With DD-PBE0, we obtain for Cl_O in low-density a-InGaZnO$_{4}$ (5.53 g/cm³) (O site originally coordinated by Ga (1.86 Å), Zn (1.96 Å) and In (2.11 Å)) (remark: a learned potential made the glass; not checked against measurements; one site in one model) an E$_{c}$ − ε(+/−) of 0.16 eV.